According to GW (G0W0@PBE), tetragonal Ga2AlP3 in I-4m2 has a computed min. direct gap of 2.458 eV.
At the HSEsol level, tetragonal CdAlGaS4 in I-4 (-1% biaxial strain in the (110) plane) shows a computed min. direct gap of 3.450 eV.
According to HSE06@PBE, trigonal Sn2S3Se in P3m1 (at 0.5 GPa) has a computed min. direct gap of 1.712 eV.
At the HSE06@PBE level, trigonal NaLiS2 in P3m1 (+1.5% biaxial strain in the (0001) plane, other dimensions held) shows a computed min. direct gap of 2.335 eV.